First-principles data

crystal	symmetry	method	bulk modulus [GPa]
Hf3VCo2Ge3	Amm2	DFT (r2SCAN)	175